| Crystal | Space group | Theory | Conduction-band effective mass [m0] |
|---|---|---|---|
| ZnSr2BaO4 | #63 | r²SCAN | 0.47 |
| BeN2H6Cl2 | #14 | r2SCAN+rVV10 | 0.47 |
| MgHgS2 | R-3m | r²SCAN | 0.37 |
| Ag2SrRb2H6 | #166 | r²SCAN | 0.84 |